DFT results

Compound  Symmetry  Theory  V/N [Å³ per atom]
hexagonal LaZnIn  P6$_{3}$mc, no. 186  PET-MAD-S 1.6 (machine-learned potential)  25.6